DFT results

A surface O atom (bonded to Hf, and to Ga of the adsorbate; accepting an H bond from O; level with the adsorbate-free surface's top heavy atom) beside the adsorbed product of the step O-H* + Ga(NMe2)3 → O-Ga(NMe2)2* + HNMe2 on OH-terminated m-HfO2(-111) (terminal OH: 2.3 nm⁻², bridging OH: 2.3 nm⁻²) (coverage = 0.76/nm2) was studied in r2SCAN ΔSCF on r2SCAN+rVV10 geometries (remark: its lab check passed, but had no case like this; the product may have lower forms), where its O 1s core ionization energy (relative to the vacuum level of the surface with no adsorbate, calibrated using one experimental peak) equals 534.70 eV, its O 1s chemical shift referenced to the substrate's own O 1s line equals -0.50 eV, its initial-state part of BE(O 1s) − BE(substrate O 1s) equals -0.62 eV and its final-state relaxation term in BE(O 1s) − BE(substrate O 1s) equals 0.12 eV.